{"compound": "ordered Hf0.25Zr0.75C", "space_group": "Pm-3m, No. 221", "system": "on the lattice of HfNb3C4", "method": "DFT-PBEsol", "DOS within ~0.2 eV of E_F [states/eV per atom]": 0.137}
{"compound": "CaCd2GeSi", "space_group": "I4mm, No. 107", "system": "on the lattice of CaAg2GeSi", "method": "BLYP", "DOS within ~0.2 eV of E_F [states/eV per atom]": 0.371}